First-principles data

Within r²SCAN+rVV10 with HSE06 band edges, Te(10$\bar{1}$0) with a PrAlO$_{3}$(11$\bar{2}$0) overlayer (remark: 4f levels left out) is found to have a VBO (PrAlO$_{3}$ relative to Te) of -2.88 eV and a CBO (PrAlO$_{3}$ relative to Te) of 2.15 eV. trigonal SiO$_{2}$(01$\bar{1}$1) with an InGaAs$_{2}$(100) [zincblende (110)] overlayer was studied in r²SCAN+rVV10 with HSE06 band edges, where its VBO (InGaAs$_{2}$ relative to SiO$_{2}$) equals 3.78 eV and its CBO (InGaAs$_{2}$ relative to SiO$_{2}$) equals -3.53 eV. cubic C(100) with a Sr$_{3}$SiO$_{5}$(100) overlayer was studied in r²SCAN+rVV10 with HSE06 band edges, where its VBO (Sr$_{3}$SiO$_{5}$ relative to C) equals 1.17 eV and its CBO (Sr$_{3}$SiO$_{5}$ relative to C) equals 1.47 eV. Within r²SCAN+rVV10 with HSE06 band edges, CaS(100) with a LaScO$_{3}$(001) overlayer is found to have a VBO (LaScO$_{3}$ relative to CaS) of -1.26 eV and a CBO (LaScO$_{3}$ relative to CaS) of 1.18 eV. Within r²SCAN+rVV10 with HSE06 band edges, InSe(0001) [P6$_{3}$/mmc] with a t-ZrO$_{2}$(101) overlayer is found to have a VBO (ZrO$_{2}$ relative to InSe) of -2.19 eV and a CBO (ZrO$_{2}$ relative to InSe) of 2.38 eV. Si(111) with a SrCaSn(001) overlayer was studied in r²SCAN+rVV10 with HSE06 band edges, where its VBO (SrCaSn relative to Si) equals 0.310 eV and its CBO (SrCaSn relative to Si) equals -0.187 eV. LaRhO$_{3}$(110) with a RuP$_{2}$(010) overlayer was studied in r²SCAN+rVV10 with HSE06 band edges, where its VBO (RuP$_{2}$ relative to LaRhO$_{3}$) equals -0.187 eV and its CBO (RuP$_{2}$ relative to LaRhO$_{3}$) equals -1.29 eV. RbSmO$_{2}$(0001) with a BaSe$_{3}$(100) overlayer was studied in r²SCAN+rVV10 with HSE06 band edges (remark: 4f levels left out), where its VBO (BaSe$_{3}$ relative to RbSmO$_{2}$) equals -0.946 eV and its CBO (BaSe$_{3}$ relative to RbSmO$_{2}$) equals -3.97 eV. Within r²SCAN+rVV10 with HSE06 band edges, tetragonal BaTiO$_{3}$(110) with a NiFe$_{2}$O$_{4}$(010) [spinel (110)] overlayer, lattice match 2 is found to have a VBO (NiFe$_{2}$O$_{4}$ relative to BaTiO$_{3}$) of 0.957 eV and a CBO (NiFe$_{2}$O$_{4}$ relative to BaTiO$_{3}$) of 0.186 eV. GaP(100) with a ThOS(001) overlayer was studied in r²SCAN+rVV10 with HSE06 band edges, where its VBO (ThOS relative to GaP) equals -1.53 eV and its CBO (ThOS relative to GaP) equals -1.89 eV. Within r²SCAN+rVV10 with HSE06 band edges, monoclinic Al$_{2}$O$_{3}$(100) with a NaHoS$_{2}$(10$\bar{1}$4) overlayer (remark: 4f levels left out) is found to have a VBO (NaHoS$_{2}$ relative to Al$_{2}$O$_{3}$) of 2.56 eV and a CBO (NaHoS$_{2}$ relative to Al$_{2}$O$_{3}$) of -0.973 eV. Within r²SCAN+rVV10 with HSE06 band edges, P-43m Cu3TaTe4(100) on Cmcm Sr3Sn2O7(100) is found to have a VBO (Cu$_{3}$TaTe$_{4}$ relative to Sr$_{3}$Sn$_{2}$O$_{7}$) of 1.46 eV and a CBO (Cu$_{3}$TaTe$_{4}$ relative to Sr$_{3}$Sn$_{2}$O$_{7}$) of -1.03 eV. Within r²SCAN+rVV10 with HSE06 band edges, CuInSe$_{2}$(110) with a Mg$_{3}$Sb$_{2}$(01$\bar{1}$1) overlayer, lattice match 2 is found to have a VBO (Mg$_{3}$Sb$_{2}$ relative to CuInSe$_{2}$) of 0.232 eV and a CBO (Mg$_{3}$Sb$_{2}$ relative to CuInSe$_{2}$) of 0.00793 eV. PbClF(001) with a NaErS$_{2}$(10$\bar{1}$4) overlayer was studied in r²SCAN+rVV10 with HSE06 band edges (remark: 4f levels left out), where its VBO (NaErS$_{2}$ relative to PbClF) equals 1.65 eV and its CBO (NaErS$_{2}$ relative to PbClF) equals 0.497 eV. Within r²SCAN+rVV10 with HSE06 band edges, BaSrTi$_{2}$O$_{6}$(110) [perovskite (100)] with a NdN(100) overlayer (remark: 4f levels left out) is found to have a VBO (NdN relative to BaSrTi$_{2}$O$_{6}$) of 2.35 eV and a CBO (NdN relative to BaSrTi$_{2}$O$_{6}$) of -0.462 eV. Within r²SCAN+rVV10 with HSE06 band edges, Ba$_{3}$In$_{2}$O$_{6}$(001) with a NaBr(100) overlayer is found to have a VBO (NaBr relative to Ba$_{3}$In$_{2}$O$_{6}$) of -0.228 eV and a CBO (NaBr relative to Ba$_{3}$In$_{2}$O$_{6}$) of 2.99 eV. Within r²SCAN+rVV10 with HSE06 band edges, Sc$_{2}$S$_{3}$(001) with a KCl(110) overlayer, lattice match 2 is found to have a VBO (KCl relative to Sc$_{2}$S$_{3}$) of -2.30 eV and a CBO (KCl relative to Sc$_{2}$S$_{3}$) of 2.37 eV. I4/mmm K2MgH4(001) on C2/m Al2O3(100) was studied in r²SCAN+rVV10 with HSE06 band edges, where its VBO (K$_{2}$MgH$_{4}$ relative to Al$_{2}$O$_{3}$) equals 1.35 eV and its CBO (K$_{2}$MgH$_{4}$ relative to Al$_{2}$O$_{3}$) equals -0.686 eV. Within r²SCAN+rVV10 with HSE06 band edges, AlAs(100) with a La$_{2}$Si$_{2}$O$_{7}$(001) overlayer, lattice match 2 is found to have a VBO (La$_{2}$Si$_{2}$O$_{7}$ relative to AlAs) of -3.77 eV and a CBO (La$_{2}$Si$_{2}$O$_{7}$ relative to AlAs) of 1.20 eV. Within r²SCAN+rVV10 with HSE06 band edges, R-3m KHoS2(0001) on Immm Rb2PtS2(011) (remark: 4f levels left out) is found to have a VBO (KHoS$_{2}$ relative to Rb$_{2}$PtS$_{2}$) of -0.591 eV and a CBO (KHoS$_{2}$ relative to Rb$_{2}$PtS$_{2}$) of 0.179 eV. Within r²SCAN+rVV10 with HSE06 band edges, MgF$_{2}$(110) with a Ba$_{2}$ZnAs$_{2}$(110) overlayer is found to have a VBO (Ba$_{2}$ZnAs$_{2}$ relative to MgF$_{2}$) of 8.09 eV and a CBO (Ba$_{2}$ZnAs$_{2}$ relative to MgF$_{2}$) of -0.426 eV. BaAl$_{2}$O$_{4}$(0001) with a BaI$_{2}$(001) overlayer was studied in r²SCAN+rVV10 with HSE06 band edges, where its VBO (BaI$_{2}$ relative to BaAl$_{2}$O$_{4}$) equals 1.75 eV and its CBO (BaI$_{2}$ relative to BaAl$_{2}$O$_{4}$) equals 0.0142 eV. Within r²SCAN+rVV10 with HSE06 band edges, P2/c GdTaO4(010) on Pnnm InS(100) (remark: 4f levels left out) is found to have a VBO (GdTaO$_{4}$ relative to InS) of -2.27 eV and a CBO (GdTaO$_{4}$ relative to InS) of 1.44 eV. CaF$_{2}$(110) with a BaSiO$_{3}$(001) overlayer was studied in r²SCAN+rVV10 with HSE06 band edges, where its VBO (BaSiO$_{3}$ relative to CaF$_{2}$) equals 2.58 eV and its CBO (BaSiO$_{3}$ relative to CaF$_{2}$) equals -0.450 eV.